r²SCAN shifted to the HSE06 gap predicts that K$_4$RaH$_6$ in Cmcm has a photon energy at which the direct absorption coefficient reaches 1 μm⁻¹ of 3.90 eV, a calculated onset–gap separation (E$_{onset}$ − E$_{gap}$) of 0.08 eV, a photon energy at which the direct absorption coefficient reaches 10 μm⁻¹ of 4.44 eV, a direct contribution to the absorption coefficient at 589 nm of 0.00 per μm and an ideal solar cell efficiency for a 0.5 μm thick absorber with direct absorption only of 0.1 %.
r²SCAN+rVV10 shifted to the HSE06 gap gives C$_{14}$H$_{12}$Cl$_6$Si$_2$ in P$\bar{1}$ a photon energy at which the direct absorption coefficient reaches 1 μm⁻¹ of 5.23 eV, a calculated onset–gap separation (E$_{onset}$ − E$_{gap}$) of 0.09 eV, a photon energy at which the direct absorption coefficient reaches 10 μm⁻¹ of 5.30 eV, a direct contribution to the absorption coefficient at 589 nm of 0.00 per μm and an ideal solar cell efficiency for a 0.5 μm thick absorber with direct absorption only of 0.0 %.